With DFT-PBEsol, we obtain for an Ag-on-Mg substitution in chalcopyrite MgSiP₂ (1/10 substitution) a substitution energy of 1.9 eV.
Calculations on a Sr-on-Ti substitution in LiNbO3-type MgTiO₃ (1/8 substitution) with AM05 yield a net spin moment of the cell of 1.999 μB and a largest spin moment on one atom of 0.426 μB.
With DFT-r2SCAN, we obtain for Ag₅Al₄ in I4/mmm, #139 a lattice constant a of 8.720 Å and a lattice constant c of 3.883 Å.
Calculations on a neutral Sr-on-Ca antisite (next to 4 Ba and 8 Ca) in Ba₄Sr₄Ca₅ in P-1, #2 (26-atom supercell, referenced to the pure elements) with DFT-PBEsol yield a formation energy of 0.0 eV.